{"compound": "Hf2 Ni12 P7", "space_group": "P-6, no. 174", "system": "Zr_Hf (18-fold site), substitution level 1/4", "method": "HSE06", "density of states N(E) averaged over approximately E_F ± 0.4 eV [states/eV per atom]": 0.262}
{"compound": "B4 Fe7 Ni1", "space_group": "Amm2, no. 38", "method": "MS-B86bl", "density of states N(E) averaged over approximately E_F ± 0.4 eV [states/eV per atom]": 0.560, "near-E_F spin polarization [%]": -31.51, "largest single-site spin moment (m_max) [μ_B]": 2.460}
{"compound": "A15 Mo3Sn", "space_group": "Pm-3n, no. 223", "system": "La_Mo, 4.17% La substitution", "method": "r²SCAN+D3(BJ)-ATM", "density of states N(E) averaged over approximately E_F ± 0.4 eV [states/eV per atom]": 0.556}
{"compound": "Pt2NiSi4", "space_group": "R-3m", "system": "neutral Pt-on-Si antisite (9-fold site), 28-atom cell", "method": "HSE06", "density of states N(E) averaged over approximately E_F ± 0.4 eV [states/eV per atom]": 0.276}
{"compound": "Nb4Mo3Cr", "space_group": "P4/mmm", "method": "revTPSS", "density of states N(E) averaged over approximately E_F ± 0.4 eV [states/eV per atom]": 0.805}
{"compound": "Nb2 S5 Se3 W2", "space_group": "P1, no. 1", "system": "As_Se (site 3 of 3), substitution level 1/6", "method": "r²SCAN+rVV10", "density of states N(E) averaged over approximately E_F ± 0.4 eV [states/eV per atom]": 0.517}
{"compound": "AgCu2GaS4", "space_group": "Pmn21", "method": "r²SCAN+SOC", "density of states N(E) averaged over approximately E_F ± 0.4 eV [states/eV per atom]": 0.661}
{"compound": "Nb3Mo3AgAl", "space_group": "R3", "system": "neutral Ag vacancy, 32-atom cell", "method": "v2-sregTM", "density of states N(E) averaged over approximately E_F ± 0.4 eV [states/eV per atom]": 1.000}
{"compound": "Nb2WMo", "space_group": "P4/mmm", "system": "neutral Nb-on-W antisite, 32-atom cell", "method": "OFR2", "density of states N(E) averaged over approximately E_F ± 0.4 eV [states/eV per atom]": 0.727}
{"compound": "B3 Pd7", "space_group": "P63mc, no. 186", "method": "r²SCAN", "density of states N(E) averaged over approximately E_F ± 0.4 eV [states/eV per atom]": 0.323}
{"compound": "Au4 In9 Pd11", "space_group": "Cmmm, no. 65", "system": "neutral Va_In (10-fold site), 48 atoms per supercell", "method": "HSEsol", "density of states N(E) averaged over approximately E_F ± 0.4 eV [states/eV per atom]": 0.294}
{"compound": "Au7 Mn1", "space_group": "I4/mmm, no. 139", "system": "neutral Mn_i, 32 atoms per supercell", "method": "r²SCAN", "density of states N(E) averaged over approximately E_F ± 0.4 eV [states/eV per atom]": 0.316, "near-E_F spin polarization [%]": -2.53, "net spin magnetization integrated over the cell [μ_B]": 4.17, "largest single-site spin moment (m_max) [μ_B]": 4.208}